Simulation summary

Within PBEsol on HSE06 geometries, the Si_{Zr}–Ge_{Zr} pair in monoclinic ZrO₂ (charge +1, spin 1/2, about C1 symmetry, nucleus: Zr with 7 O at 2.00 to 2.44 Å, 2.12 Å from the atom with the most spin) (remark: the isotropic part lacks core polarization) is found to have an axial hyperfine parameter b of ⁹¹Zr (defined by A∥ = a + 2b) of 0.45 MHz.